Simulation summary

monoclinic NaBeH3 (P2_1/c) | r2SCAN shifted to the HSE06 gap | n∞ 1.62 | electronic contribution to the dielectric constant 2.61 | n(589 nm) 1.64 | static electronic birefringence 0.047 | 589 nm birefringence 0.054 | Abbe number 31
monoclinic Zr2ON2 (Cm) | r2SCAN shifted to the HSE06 gap | n∞ 2.68 | electronic contribution to the dielectric constant 7.18 | n(589 nm) 2.83 | static electronic birefringence 0.127 | 589 nm birefringence 0.167 | Abbe number 14
K2PbNp3S8 (R3m) | r2SCAN+rVV10 shifted to the HSE06 gap | n∞ 2.27 | electronic contribution to the dielectric constant 5.17 | n(589 nm) 2.49 | static electronic birefringence 0.198 | 589 nm birefringence 0.272 | threshold energy for direct absorption of 1 per micrometer 2.30 eV
orthorhombic Rb5NbS4Cl2 (Amm2) | r2SCAN+rVV10 shifted to the HSE06 gap | n∞ 1.84 | electronic contribution to the dielectric constant 3.38 | n(589 nm) 1.92 | static electronic birefringence 0.011 | 589 nm birefringence 0.011 | Abbe number 13
Tl3UCl7 (P1) | r2SCAN+U shifted to the HSE06 gap | n∞ 1.88 | electronic contribution to the dielectric constant 3.53 | n(589 nm) 1.93 | static electronic birefringence 0.037 | 589 nm birefringence 0.044 | Abbe number 24
monoclinic C4H5CoN9 (P2_1/c) | r2SCAN+rVV10 shifted to the HSE06 gap | n∞ 1.91 | electronic contribution to the dielectric constant 3.67 | n(589 nm) 1.99 | static electronic birefringence 0.236 | 589 nm birefringence 0.262 | Abbe number 16
orthorhombic TlHCO2 (Pnna) | r2SCAN shifted to the HSE06 gap | n∞ 1.84 | electronic contribution to the dielectric constant 3.39 | n(589 nm) 1.89 | static electronic birefringence 0.072 | 589 nm birefringence 0.078 | Abbe number 24
orthorhombic RbSb2(C2O4)F5 (P2_12_12_1) | r2SCAN shifted to the HSE06 gap | n∞ 1.65 | electronic contribution to the dielectric constant 2.71 | n(589 nm) 1.67 | static electronic birefringence 0.120 | 589 nm birefringence 0.130 | Abbe number 37
monoclinic C5H3AgN6 (P2_1/c) | r2SCAN+rVV10 shifted to the HSE06 gap | n∞ 1.98 | electronic contribution to the dielectric constant 3.93 | n(589 nm) 2.08 | static electronic birefringence 0.491 | 589 nm birefringence 0.604 | Abbe number 10
monoclinic BaTbAgS3 (C2/m) | r2SCAN+rVV10 shifted to the HSE06 gap | n∞ 2.43 | electronic contribution to the dielectric constant 5.91 | n(589 nm) 2.61 | static electronic birefringence 0.022 | 589 nm birefringence 0.084 | threshold energy for direct absorption of 1 per micrometer 2.60 eV
trigonal Ba3Lu2UO9 (P-3m1) | r2SCAN shifted to the HSE06 gap | n∞ 1.99 | electronic contribution to the dielectric constant 3.96 | n(589 nm) 2.03 | static electronic birefringence 0.009 | 589 nm birefringence 0.011 | Abbe number 34
orthorhombic K2MnBr2Cl2 (Immm) | r2SCAN+U+rVV10 shifted to the HSE06 gap | n∞ 1.72 | electronic contribution to the dielectric constant 2.98 | n(589 nm) 1.75 | static electronic birefringence 0.027 | 589 nm birefringence 0.032 | Abbe number 36
monoclinic C14H16CuN2O6 (P2_1/c) | r2SCAN+rVV10 shifted to the HSE06 gap | n∞ 1.67 | electronic contribution to the dielectric constant 2.77 | n(589 nm) 1.69 | static electronic birefringence 0.140 | 589 nm birefringence 0.149 | Abbe number 43
monoclinic Na2Li2PaSe4 (C2/m) | r2SCAN shifted to the HSE06 gap | n∞ 2.12 | electronic contribution to the dielectric constant 4.51 | n(589 nm) 2.22 | static electronic birefringence 0.107 | 589 nm birefringence 0.137 | threshold energy for direct absorption of 1 per micrometer 2.66 eV
Ca3Sc2Ge3O12 garnet | r2SCAN shifted to the HSE06 gap | n∞ 1.82 | electronic contribution to the dielectric constant 3.32 | n(589 nm) 1.85 | Abbe number 49 | threshold energy for direct absorption of 1 per micrometer 5.69 eV | computed absorption edge offset above Eg 0.19 eV
monoclinic K2SrP2O7 (P2_1/c) | r2SCAN shifted to the HSE06 gap | n∞ 1.56 | electronic contribution to the dielectric constant 2.43 | n(589 nm) 1.57 | static electronic birefringence 0.023 | 589 nm birefringence 0.024 | Abbe number 78
Ga2SnF8 (P-3m1) | r2SCAN shifted to the HSE06 gap | n∞ 1.62 | electronic contribution to the dielectric constant 2.61 | n(589 nm) 1.65 | static electronic birefringence 0.045 | 589 nm birefringence 0.078 | Abbe number 22
cubic MgTi4O8 (F-43m) | r2SCAN+U shifted to the HSE06 gap | n∞ 2.52 | electronic contribution to the dielectric constant 6.38 | n(589 nm) 1.76 | threshold energy for direct absorption of 1 per micrometer 1.40 eV | computed absorption edge offset above Eg 0.27 eV | threshold energy for direct absorption of 10 per micrometer 1.43 eV
monoclinic CsTlInCl3 (C2/m) | r2SCAN+rVV10 shifted to the HSE06 gap | n∞ 2.07 | electronic contribution to the dielectric constant 4.29 | n(589 nm) 2.24 | static electronic birefringence 0.084 | 589 nm birefringence 0.151 | threshold energy for direct absorption of 1 per micrometer 2.38 eV
Ti(NO3)4 (P21/c) | r2SCAN+rVV10 shifted to the HSE06 gap | n∞ 1.77 | electronic contribution to the dielectric constant 3.12 | n(589 nm) 1.81 | static electronic birefringence 0.034 | 589 nm birefringence 0.038 | Abbe number 27
AgZrGe2O7 (C2) | r2SCAN shifted to the HSE06 gap | n∞ 2.06 | electronic contribution to the dielectric constant 4.24 | n(589 nm) 2.62 | static electronic birefringence 0.251 | 589 nm birefringence 0.627 | threshold energy for direct absorption of 1 per micrometer 2.21 eV
monoclinic Sr2CaPbSe4 (P2/m) | r2SCAN+rVV10 shifted to the HSE06 gap | n∞ 2.48 | electronic contribution to the dielectric constant 6.17 | n(589 nm) 2.67 | static electronic birefringence 0.030 | 589 nm birefringence 0.048 | Abbe number 10
monoclinic C8H11N9O5 (P2_1/m) | r2SCAN+rVV10 shifted to the HSE06 gap | n∞ 1.80 | electronic contribution to the dielectric constant 3.24 | n(589 nm) 1.88 | static electronic birefringence 0.535 | 589 nm birefringence 0.661 | Abbe number 11
monoclinic Sr2CeMnO6 (P2_1/c) | r2SCAN+U shifted to the HSE06 gap | n∞ 2.23 | electronic contribution to the dielectric constant 4.97 | n(589 nm) 2.33 | static electronic birefringence 0.015 | 589 nm birefringence 0.017 | Abbe number 15
tetragonal MnTi2O4 (I4_1/a) | r2SCAN+U shifted to the HSE06 gap | n∞ 2.17 | electronic contribution to the dielectric constant 4.71 | n(589 nm) 2.43 | static electronic birefringence 0.004 | 589 nm birefringence 0.027 | threshold energy for direct absorption of 1 per micrometer 2.03 eV
tetragonal Na6CdO4 (P4_2/nmc) | r2SCAN shifted to the HSE06 gap | n∞ 1.73 | electronic contribution to the dielectric constant 3.00 | n(589 nm) 1.81 | static electronic birefringence 0.035 | 589 nm birefringence 0.035 | Abbe number 9.5
monoclinic KSH (P2_1/m) | r2SCAN shifted to the HSE06 gap | n∞ 1.69 | electronic contribution to the dielectric constant 2.84 | n(589 nm) 1.72 | static electronic birefringence 0.012 | 589 nm birefringence 0.005 | Abbe number 27
orthorhombic PbICl (Pnma) | r2SCAN shifted to the HSE06 gap + SOC | n∞ 2.65 | electronic contribution to the dielectric constant 7.04 | n(589 nm) 2.97 | static electronic birefringence 0.124 | 589 nm birefringence 0.159 | Abbe number 5.2
monoclinic Ra(BF4)2 (C2/m) | r2SCAN shifted to the HSE06 gap | n∞ 1.42 | electronic contribution to the dielectric constant 2.01 | n(589 nm) 1.42 | static electronic birefringence 0.004 | 589 nm birefringence 0.004 | Abbe number 140
orthorhombic PbZnO2 (Pmn2_1) | r2SCAN+rVV10 shifted to the HSE06 gap | n∞ 2.23 | electronic contribution to the dielectric constant 4.98 | n(589 nm) 2.35 | static electronic birefringence 0.105 | 589 nm birefringence 0.115 | Abbe number 14
monoclinic C12H14O4S (P2_1) | r2SCAN+rVV10 shifted to the HSE06 gap | n∞ 1.70 | electronic contribution to the dielectric constant 2.90 | n(589 nm) 1.73 | static electronic birefringence 0.146 | 589 nm birefringence 0.161 | Abbe number 32
orthorhombic Rb2AgCl3 (Pnma) | r2SCAN+rVV10 shifted to the HSE06 gap | n∞ 1.67 | electronic contribution to the dielectric constant 2.80 | n(589 nm) 1.70 | static electronic birefringence 0.019 | 589 nm birefringence 0.023 | Abbe number 40